Computed values

1. 3C-SiC (space group #216), Sb_C defect, q = +1, without phonon-carrier scattering: HSE06 (partly with r2SCAN force constants) + T-matrix and Boltzmann transport (remark: the same calculation in r2SCAN missed its lab check on dopants that give free carriers; the defect's scattering is probably a little low; may not be converged in the phonon mesh) lattice thermal conductivity at 300 K (1e17 defects/cm³) 535 W/(m K), lattice thermal conductivity at 300 K (1e18 defects/cm³) 498 W/(m K), lattice thermal conductivity at 300 K (1e19 defects/cm³) 383 W/(m K), lattice thermal conductivity at 300 K (1e20 defects/cm³) 184 W/(m K)